Simulation summary

According to r2SCAN+rVV10, cleavage on the (010) plane of P in Cmce (black-phosphorus-type structure, axes a < c < b, cut between atomic planes 3.22 Å apart) has a longitudinal elastic constant normal to the plane of 47 GPa.